r2SCAN gives CuIn8 (space group I4/mmm) a 3d-projected local density of states at the Fermi level per eV per copper atom of 0.077, a 5s-projected local density of states at the Fermi level per eV per indium atom of 0.13 and a 5p-projected local density of states at the Fermi level per eV per indium atom of 0.28.